Computed values

Within HSE06, B on Si's site near the interface of SiO2 on the polar faces of 4H-SiC (3.7 Å into the 4H-SiC from interface 1, the Si face, (0001), of 4H-SiC against SiO2) (remark: one site in one model; this method missed its lab check) is found to have an ε(0/-1) − E_VBM, 4H-SiC of 0.37 eV.